Computed values

1. SnNbHfC (space group P-3m1): DFT-HSE06 density of states N(E) averaged over approximately EF ± 0.2 eV 0.258 states/eV per atom
2. SnAlCuSe4 (space group I-4), ε_biax = +1% in the (001) plane: PET-OMAD-S (machine-learned potential) mean atomic volume 24 Å³/atom
3. Fe3Cd2Si (space group R-3m), ε_biax = +2.4% in the (0001) plane: DFT-HSE06 theoretical VBM–CBM gap 0.0 eV
4. Mg2NiCu (space group Fm-3m): DFT-PBEsol elastic tensor component C44 71.15 GPa, VRH Poisson's ratio 0.308, longitudinal wave velocity of the polycrystalline aggregate 5.282 km/s, speed of sound (shear waves, polycrystal) 2.780 km/s, Debye temperature from elastic wave velocities 380.8 K